At the r2SCAN+rVV10 level, a (310) slab of kravtsovite (PdAg2S) shows a surface energy of 0.96 J/m².